a-GaZnO (Ga:Zn = 1:5), O atom (bonded to 4 Zn at 1.95 to 2.08 Å) (the higher in coupling of 2 such), defect-free, quenched sample 4 / HSE06 on r2SCAN geometries (remark: such values missed their lab check; a learned potential made the glass) / ¹⁷O C_Q: 2.32 MHz